{"formula": "Co17Al15", "sg": "P4/mmm", "xc": "DFT (r2SCAN)", "enthalpy of formation [eV per atom]": -0.49}
{"formula": "TiIrSn", "sg": "F-43m", "xc": "DFT (r2SCAN)", "enthalpy of formation [eV per atom]": -0.67}
{"formula": "FePdS", "sg": "P21/m", "xc": "DFT (r2SCAN)", "enthalpy of formation [eV per atom]": -0.19}
{"formula": "MgNb2O4", "sg": "R3m", "xc": "r2SCAN+rVV10", "enthalpy of formation [eV per atom]": -2.53}
{"formula": "TiSn₃O₈", "sg": "Pc, No. 7", "xc": "DFT (r2SCAN)", "enthalpy of formation [eV per atom]": -2.21}
{"formula": "Na₂InAlSn₄", "sg": "P2₁, No. 4", "xc": "DFT (r2SCAN)", "enthalpy of formation [eV per atom]": -0.18}
{"formula": "La₃AlCO₄", "sg": "P4/nmm, No. 129", "xc": "DFT (r2SCAN)", "enthalpy of formation [eV per atom]": -2.67}
{"formula": "27R-carborundum", "sg": "R3m, No. 160", "experiment": "SiC (3C, F-43m): formation enthalpy = -62.7 kJ/mol, or -0.325 eV/atom (298 K)", "xc": "r2SCANh", "enthalpy of formation [eV per atom]": -0.32}